Task: estimate the vdW-DF3-opt2 result for Ge1 Te4 Ti1 in Cmc2$_1$.
Answer: density 6.30 g/cm³ and energy above competing phases 16 meV/atom

Q: What does r²SCAN+rVV10 give for Ba2RhAu in P63/mmc?
A: The density is 6.31 g/cm³, the energy above competing phases is 89 meV/atom, the cohesive energy is 3.89 eV/atom and the states at Fermi level is 0.46 per eV per atom.

Task: estimate the r2SCAN meta-GGA result for TbTeBr in Pmmn.
Answer: density 5.56 g/cm³ and energy above competing phases 16 meV/atom

Task: estimate the r2SCAN meta-GGA result for Co1 Ru7 in P$\bar{6}$m2.
Answer: density 12.07 g/cm³, energy above competing phases 77 meV/atom, cohesive energy 6.02 eV/atom and states at Fermi level 0.98 per eV per atom